Computed values

When the (100) surface of Cd4Te3Se (Pmm2) is calculated with r2SCAN, the surface energy is 0.28 J/m².
When A15 AuNb3(321) surface is calculated with r2SCAN, the surface energy is 2.34 J/m².
We ran r2SCAN on AuMg11Ba(11-1) surface (No. 12) and found that its surface energy is 0.74 J/m².
We ran r2SCAN on AlW(001) surface (No. 129) and found that its surface energy is 1.31 J/m².
We ran r2SCAN on the (110) facet of Hägg carbide (Fe5C2) and found that its surface energy is 2.22 J/m².
When the (10-12) surface of LaCuSi (P63/mmc) is calculated with r2SCAN, the surface energy is 1.09 J/m².
We ran r2SCAN on AlCu2La2(100) surface (No. 15) and found that its surface energy is 0.86 J/m².
When Zn2CaSb2(0001) surface (No. 164) is calculated with r2SCAN, the surface energy is 0.33 J/m².
When the (201) surface of BaIn4Se7 (Pmn21) is calculated with r²SCAN+rVV10 (remark: perhaps lowered by a distortion), the surface energy is 0.59 J/m².
When Ge2AsTe6(111) surface (No. 15) is calculated with r²SCAN+rVV10 (remark: perhaps lowered by a distortion), the surface energy is 0.32 J/m².
We ran r2SCAN on the (211) surface of Pt5Au4 (I4/mmm) and found that its surface energy is 1.46 J/m².
When WCaSr2O6(110) surface (No. 59) is calculated with r2SCAN (remark: perhaps lowered by a distortion), the surface energy is 0.91 J/m².
When the (10-11) surface of Ti5CuGa3 (P63/mcm) is calculated with r2SCAN, the surface energy is 1.89 J/m².
We ran r²SCAN+rVV10 on the (11-22) surface of Pd3Pb2Sb (P63/mmc) (remark: perhaps lowered by a distortion) and found that its surface energy is 1.05 J/m².
We ran r2SCAN on SnSb4O12(201) surface (No. 60) (remark: may be polar) and found that its surface energy is 1.02 J/m².
When the (30-31) surface of SrNi2Al9 (P6/mmm) (no spin) is calculated with r2SCAN, the surface energy is 1.09 J/m².
We ran r2SCAN on the (101) surface of BaZnSbF (P4/nmm) and found that its surface energy is 0.49 J/m².
When the (213) surface of NaErMo2O8 (I-4) is calculated with r2SCAN, the surface energy is 0.71 J/m².
When NaAsS2(100) surface (No. 14) is calculated with r²SCAN+rVV10, the surface energy is 0.27 J/m².
We ran r2SCAN on Cd4OS3(110) surface (No. 215) and found that its surface energy is 0.47 J/m².
When the (11-23) surface of CaCu3S3 (R-3) is calculated with r2SCAN, the surface energy is 0.37 J/m².
We ran r²SCAN+rVV10 on In5ZnHo(112) surface (No. 123) and found that its surface energy is 0.70 J/m².
We ran r2SCAN on the (221) surface of Nb3Te (Pm-3n) and found that its surface energy is 1.81 J/m².
We ran r2SCAN on La2C(0001) surface (No. 166) and found that its surface energy is 0.48 J/m².